NbBr5* on Si-terminated NbSi2(10-12) precovered with 13.7 Si*/nm², periodic surface cell of 1.53 square nanometres
functional: rev-vdW-DF2
remark: the surface itself rearranges; the layer has a lower arrangement that the search missed
Bader charge on the adsorbate (net): -1.18 e
change in work function due to adsorption: 0.57 eV
highest harmonic vibrational frequency of the adsorbate: 248 1/cm

amorphous In-Ga-Zn-O (In:Ga:Zn = 3:2:1), H atom (of a hydroxyl; nearest O at 0.972 and 2.31 Å; its O has Ga at 1.91 Å (which has 4 O), In at 2.34 Å (6 O)) at an O vacancy holding two H (charge +2; as one H on metal and a hydroxyl; the missing O was bonded to 2 In and 1 Ga; nearest metals In at 2.0 Å, In at 2.1 Å, Ga at 2.8 Å, Ga at 3.0 Å and Ga at 3.4 Å)
functional: DFT (r2SCAN)
remark: such values missed their lab check, which had only other elements; a learned potential made the glass
²H quadrupole coupling constant C_Q: 0.283 MHz
asymmetry parameter η of the electric field gradient tensor: 0.06

V_O + H near the interface of a-Al2O3 on a-SiO2, distance from interface 1 into the amorphous Al2O3: 2.1 Å
functional: hybrid DFT (HSE06)
remark: one site in one model; the passivant doesn't stay bonded at the defect; an unsure charge correction; its depth differs with its charge; this method missed its lab check
trap energy ET − EV for the +3/+1 transition, with respect to the a-Al2O3 valence band: 2.29 eV

otherwise H-covered Si(110), band of the bend of SiH bonded to three Si (8 modes per cell) at the reacting site after the step GeCl4(g) → GeCl3* + Cl* (at two bonded surface atoms (bare Si and bare Si)), 1.3 nm² cell
functional: r2SCAN+rVV10
remark: the product may have lower forms
lowest harmonic frequency in the band: 603 1/cm
harmonic wavenumber of the highest mode in the band: 664 1/cm